Simulation summary

AgO$_{7}$SbSe$_{2}$ [Cmcm]; r2SCAN+rVV10; mean Bader basin volume V$_{Bader}$ of Ag: 19.6 Å^3; mean Bader basin volume V$_{Bader}$ of Sb: 8.8 Å^3; mean Bader basin volume V$_{Bader}$ of Se: 12.9 Å^3; mean Bader basin volume V$_{Bader}$ of O: 13.6 Å^3
hP12-B$_{2}$W [P6$_{3}$/mmc]; r2SCAN; mean Bader basin volume V$_{Bader}$ of W: 12.4 Å^3; mean Bader basin volume V$_{Bader}$ of B: 7.5 Å^3
C$_{4}$H$_{12}$B$_{10}$O$_{4}$ [P$\bar{1}$]; r2SCAN+rVV10; mean Bader basin volume V$_{Bader}$ of C: 7.4 Å^3; mean Bader basin volume V$_{Bader}$ of H: 9.2 Å^3; mean Bader basin volume V$_{Bader}$ of B: 5.6 Å^3; mean Bader basin volume V$_{Bader}$ of O: 17.3 Å^3
Sr3CaMnO6 [R-3c]; r2SCAN+U; mean Bader basin volume V$_{Bader}$ of Sr: 16.3 Å^3; mean Bader basin volume V$_{Bader}$ of Ca: 11.8 Å^3; mean Bader basin volume V$_{Bader}$ of Mn: 6.8 Å^3; mean Bader basin volume V$_{Bader}$ of O: 14.1 Å^3
GdCu5 [P6/mmm]; r2SCAN; mean Bader basin volume V$_{Bader}$ of Gd: 17.3 Å^3; mean Bader basin volume V$_{Bader}$ of Cu: 14.2 Å^3
Ag$_{2}$YZn$_{2}$ [C2/m]; r2SCAN; mean Bader basin volume V$_{Bader}$ of Y: 16.0 Å^3; mean Bader basin volume V$_{Bader}$ of Ag: 21.9 Å^3; mean Bader basin volume V$_{Bader}$ of Zn: 16.8 Å^3
CrGeNO [P4/mmm]; r2SCAN; mean Bader basin volume V$_{Bader}$ of Cr: 9.4 Å^3; mean Bader basin volume V$_{Bader}$ of Ge: 10.5 Å^3; mean Bader basin volume V$_{Bader}$ of O: 11.1 Å^3; mean Bader basin volume V$_{Bader}$ of N: 11.8 Å^3
Co$_{4}$Ge$_{5}$ [P2$_{1}$/m]; r2SCAN; mean Bader basin volume V$_{Bader}$ of Co: 11.9 Å^3; mean Bader basin volume V$_{Bader}$ of Ge: 14.5 Å^3
Cl$_{2}$CrO$_{2}$Sc [Pmm2]; r2SCAN+U+rVV10; mean Bader basin volume V$_{Bader}$ of Sc: 8.7 Å^3; mean Bader basin volume V$_{Bader}$ of Cr: 8.6 Å^3; mean Bader basin volume V$_{Bader}$ of O: 13.0 Å^3; mean Bader basin volume V$_{Bader}$ of Cl: 29.6 Å^3
Cu$_{4}$Sc [I4/m]; r2SCAN; mean Bader basin volume V$_{Bader}$ of Sc: 10.0 Å^3; mean Bader basin volume V$_{Bader}$ of Cu: 14.0 Å^3
Mg$_{3}$Rh$_{8}$Y [R3m]; r2SCAN; mean Bader basin volume V$_{Bader}$ of Y: 14.2 Å^3; mean Bader basin volume V$_{Bader}$ of Mg: 6.1 Å^3; mean Bader basin volume V$_{Bader}$ of Rh: 20.4 Å^3
NiO$_{6}$Pt$_{3}$ [Cmmm]; r2SCAN+U; mean Bader basin volume V$_{Bader}$ of Ni: 9.7 Å^3; mean Bader basin volume V$_{Bader}$ of Pt: 14.2 Å^3; mean Bader basin volume V$_{Bader}$ of O: 9.9 Å^3
CaGe$_{2}$Pt$_{4}$ [P4$_{2}$/mnm]; r2SCAN; mean Bader basin volume V$_{Bader}$ of Ca: 13.0 Å^3; mean Bader basin volume V$_{Bader}$ of Pt: 20.0 Å^3; mean Bader basin volume V$_{Bader}$ of Ge: 14.0 Å^3
Pd9Te4 [P21/c]; r2SCAN; mean Bader basin volume V$_{Bader}$ of Pd: 16.9 Å^3; mean Bader basin volume V$_{Bader}$ of Te: 21.3 Å^3
GaMnNiPd [F$\bar{4}$3m]; r2SCAN; mean Bader basin volume V$_{Bader}$ of Mn: 10.7 Å^3; mean Bader basin volume V$_{Bader}$ of Ni: 13.1 Å^3; mean Bader basin volume V$_{Bader}$ of Pd: 17.1 Å^3; mean Bader basin volume V$_{Bader}$ of Ga: 12.6 Å^3
FeMn$_{2}$Rh$_{3}$ [P4/mmm]; r2SCAN; mean Bader basin volume V$_{Bader}$ of Mn: 10.5 Å^3; mean Bader basin volume V$_{Bader}$ of Fe: 10.2 Å^3; mean Bader basin volume V$_{Bader}$ of Rh: 17.2 Å^3
KGdP4O12 [P21]; r2SCAN; mean Bader basin volume V$_{Bader}$ of K: 19.9 Å^3; mean Bader basin volume V$_{Bader}$ of Gd: 14.1 Å^3; mean Bader basin volume V$_{Bader}$ of P: 2.9 Å^3; mean Bader basin volume V$_{Bader}$ of O: 16.2 Å^3
FrSe$_{2}$Ti [C2/c]; r2SCAN+rVV10; mean Bader basin volume V$_{Bader}$ of Fr: 44.7 Å^3; mean Bader basin volume V$_{Bader}$ of Ti: 12.2 Å^3; mean Bader basin volume V$_{Bader}$ of Se: 42.6 Å^3
Sm4Mg3Co2 [P2/m]; r2SCAN; mean Bader basin volume V$_{Bader}$ of Sm: 25.1 Å^3; mean Bader basin volume V$_{Bader}$ of Mg: 24.3 Å^3; mean Bader basin volume V$_{Bader}$ of Co: 26.4 Å^3
Al$_{3}$GaZr$_{3}$ [C2/m]; r2SCAN; mean Bader basin volume V$_{Bader}$ of Zr: 17.3 Å^3; mean Bader basin volume V$_{Bader}$ of Ga: 24.6 Å^3; mean Bader basin volume V$_{Bader}$ of Al: 18.9 Å^3
C$_{4}$FeLu$_{2}$ [Ibam]; r2SCAN; mean Bader basin volume V$_{Bader}$ of Lu: 12.8 Å^3; mean Bader basin volume V$_{Bader}$ of Fe: 10.9 Å^3; mean Bader basin volume V$_{Bader}$ of C: 11.9 Å^3
In$_{7}$La$_{3}$Pt$_{4}$ [C2/m]; r2SCAN; mean Bader basin volume V$_{Bader}$ of La: 22.5 Å^3; mean Bader basin volume V$_{Bader}$ of Pt: 27.0 Å^3; mean Bader basin volume V$_{Bader}$ of In: 21.3 Å^3
H$_{4}$Mg$_{10}$O$_{18}$Si$_{3}$ [Pnnm]; r2SCAN; mean Bader basin volume V$_{Bader}$ of Mg: 4.5 Å^3; mean Bader basin volume V$_{Bader}$ of H: 1.5 Å^3; mean Bader basin volume V$_{Bader}$ of Si: 2.8 Å^3; mean Bader basin volume V$_{Bader}$ of O: 13.9 Å^3
In$_{3}$Mg$_{6}$Pd [P2$_{1}$/m]; r2SCAN; mean Bader basin volume V$_{Bader}$ of Mg: 8.1 Å^3; mean Bader basin volume V$_{Bader}$ of Pd: 46.3 Å^3; mean Bader basin volume V$_{Bader}$ of In: 38.6 Å^3